Calculated properties

When SnZnSe2 [R3m] is calculated with SevenNet-l3i5+D3(BJ) (machine-learned potential), the cell volume per atom is 26.8 Å3/atom.
When a neutral vacant cadmium site (VCd) (site 4 of 4) in ordered Cd<sub>0.5</sub>Zn<sub>0.5</sub>S [P3m1] (48-atom cell, from the pure elements) is calculated with SCAN (remark: doubtful: it includes the strain energy of another functional's geometry), the defect formation energy is 4.35 eV.
We ran DFT (r2SCAN) on the (100) face of AlB<sub>2</sub>Fe<sub>2</sub> MAB phase (8.7 Å film) and found that its magnetic moment is 0.63 μ_B/atom.
We ran HSE06@PBE on ordered Si<sub>0.5</sub>Ge<sub>0.5</sub> [P6<sub>3</sub>/mmc] and found that its calculated largest energy gap near the Fermi level is 0.972 eV and its calculated highest occupied to lowest unoccupied eigenvalue gap is 0.972 eV. Experimentally, Si0.5Ge0.5 (alloy, amorphous) has an optical gap of 1.45 eV (film, hydrogenated a-Si,Ge:H, about 50 at.% Ge, glow discharge, Tauc plot).
We ran MACE-MPA-0 (machine-learned potential) on Co<sub>2</sub>O<sub>6</sub>SnTi [R3] and found that its K<sub>0</sub> is 163 GPa.
We ran DFT-PBE on GaTi<sub>2</sub> [P6<sub>3</sub>/mmc] and found that its DOS within ~0.4 eV of E<sub>F</sub> is 1.078 states/eV per atom.
When the (110) surface of PbSn4Se5 [I4/mmm] (12.0 Å film) is calculated with DFT-PBE, the EA is 3.59 eV.
When Ge<sub>3</sub>N<sub>4</sub> [I-43d] is calculated with r²SCAN+D3(BJ) (remark: doubtful: it includes the strain energy of another functional's geometry), the formation energy is -0.16 eV atom⁻¹. In the lab, Ge3N4 (phase not stated) shows a formation enthalpy of -67 kJ/mol (298 K).
We ran HSEsol on the (11-20) face of ordered Ga<sub>0.5</sub>Al<sub>0.5</sub>N [R3m] (6.3 Å film) and found that its EA is 3.34 eV.
We ran RPBE on the (10-11) face of corundum-type In<sub>2</sub>O<sub>3</sub> [R-3c] (9.2 Å film) and found that its γ<sub>surf</sub> is 1.21 J/m².
When the (11-20) face of Al<sub>3</sub>As<sub>5</sub>GaIn [R3m] (6.2 Å film) is calculated with DFT-PBE, the EA is 4.80 eV.
When AlCdInO<sub>4</sub> [R3m] is calculated with DFT-PBE, the K<sub>0</sub> is 151 GPa.
When the (100) surface of Ag2InGaSe4 [I-4] (6.0 Å film) is calculated with DFT (r2SCAN), the ionization potential (IP) is 5.76 eV.
We ran DFT-PBE on a (101)-oriented film of CuO (about 8 Å thick, with S for the outermost O) and found that its WF is 5.34 eV.
We ran PET-OMAD-S (machine-learned potential) on Pb4SSeTe2 [C2/m] (remark: without LO-TO splitting) and found that its highest optical phonon frequency at Γ is 162 cm-1.
We ran DFT-PBEsol on AlGaInN<sub>3</sub> [P2<sub>1</sub>] and found that its speed of sound (longitudinal, polycrystalline) is 7.162 km/s, its polycrystalline transverse sound velocity is 3.966 km/s and its Debye temperature from elastic constants is 571.0 K.